Q: What does r2SCAN+rVV10 give for Au2PuBr6 [C2/c]?
A: The net magnetic moment μ is 0.00 μ_B/atom.

Q: What does DFT-r2SCAN give for ScCoAl [Amm2]?
A: The net magnetic moment μ is 0.00 μ_B/atom.

Q: What does DFT-r2SCAN give for BiScNbO6 [P42nm]?
A: The net magnetic moment μ is 0.00 μ_B/atom.

Q: What does DFT-r2SCAN give for Fe4Pd2Pt3 [C2/m]?
A: The net magnetic moment μ is 1.62 μ_B/atom.

Q: What does DFT-r2SCAN give for Sc6Co5Ga [Immm]?
A: The net magnetic moment μ is 0.24 μ_B/atom.

Task: estimate the r2SCAN+rVV10 result for NaPaSe2 [R-3m].
Answer: net magnetic moment μ 0.00 μ_B/atom

Q: What does r2SCAN+U give for K2TlFeF6 [P21/c]?
A: The net magnetic moment μ is 0.00 μ_B/atom.

Q: What does r2SCAN+rVV10 give for Ti2NbTe6 [C2/m]?
A: The net magnetic moment μ is 0.00 μ_B/atom.